Calculated properties

Ba4CaLa3Te8 (R-3m) / r²SCAN+rVV10 / La NQCC (absolute value) 5.35 MHz / highest pure quadrupole resonance frequency of lanthanum 1.13 MHz
K2LiPbBr5 (Cmc21) / r²SCAN+rVV10 / avg. Bader charge (K) 0.85 e / avg. Bader charge (Li) 0.90 e / avg. Bader charge (Pb) 1.18 e / avg. Bader charge (Br) -0.76 e
PtNi₂Fe₅ (I4/mmm) / DFT-r2SCAN / unscreened Drude plasma energy 6.17 eV / minimum Drude plasma frequency over polarization directions 5.77 eV / plasmonic quality factor −ε1/ε2 at 633 nm 0.25 / solar absorptivity of the opaque material 34 % / visible transmittance T_vis at a film thickness of 10 nm 20 % / hyperbolic bandwidth 0.00 eV
CrFe3P4 (Pm) / DFT-r2SCAN / shear modulus μ 132 GPa / Young's modulus E 310 GPa / Poisson coefficient 0.18 / density ρ 6.10 g/cm³ / modulus of hydrostatic compression 157 GPa / universal anisotropy index (5G_V/GR + KV/KR − 6) 0.24
KCr(C₂O₄)₂·2H₂O (C2/m) / r²SCAN+U / nearest-neighbour bond length d(H–O) 0.99 Å / nearest-neighbour bond length d(C–O) 1.22 Å / nearest-neighbour bond length d(Cr–O) 1.97 Å / nearest-neighbour bond length d(K–O) 2.91 Å
AuTeSe (P3m1) / r²SCAN+rVV10 / atomic volume 23.1 Å3/atom
La₄CICl₄ (C2/m) / r²SCAN+rVV10 / nearest-neighbour bond length d(La–C) 2.57 Å / nearest-neighbour bond length d(La–Cl) 2.89 Å / nearest-neighbour bond length d(La–I) 3.35 Å
CuN4H12I4 (C2/m) / r²SCAN+U+rVV10 / TC 0.65 K / mean-field ordering temperature 0.94 K / paramagnetic Curie temperature θp 0.94 K / magnon bandwidth 0.97 meV / spin-wave stiffness coefficient 3.5 meV Å² / micromagnetic exchange constant 0.00 pJ/m